Simulation summary

compound	symmetry	system	method	result
BS	Fmm2	-	r2SCAN+rVV10	CBM effective mass 0.58 m_e
Ta4CdC2As	No. 187	-	r²SCAN	electronic density of states near the Fermi level (within about 0.2 eV) 0.315 states/eV per atom
CsTaAs2O8	No. 12	+0.5% (010) biaxial strain	r²SCAN	volume per atom 18.1 A^3/atom
Fe5Co6In	No. 71	+0.8% (001) biaxial strain	HSE06	magnetic moment per atom 2.08 Bohr magnetons per atom